Computed values

PBEsol gives Cu₂NiSe₃ (P6̄m2) (3 GPa) (remark: doubtful: the smearing may have much effect on the result) a net spin moment of 0.00 μ_B/atom.
PBE gives LiMoP₂O₈ (P2₁/c) a net spin moment of 0.08 μ_B/atom.
HSE06@PBE predicts that KMoTl₂F₆ (Fm3̄m) has a net spin moment of 0.30 μ_B/atom.
PBEsol gives CdCoO₂ (R3̄m) (-3.6% biaxial strain in (112̄0), no Poisson relaxation) a net spin moment of 0.75 μ_B/atom.
PBEsol gives Na₂CoGeO₄ (Pmn2₁) (under biaxial strain of +2% in the (100) plane) a net spin moment of 0.38 μ_B/atom.
PBE+D3(BJ) gives VPt₂Se₆ (C2/m) (-4.5% biaxial strain in (001), no Poisson relaxation) a net spin moment of 0.15 μ_B/atom.
LDA (VWN) gives LaPrCl₆ (P6̄) a net spin moment of 0.25 μ_B/atom.
PBE predicts that CoAg₂Al₅ (P3̄m1) has a net spin moment of 0.08 μ_B/atom.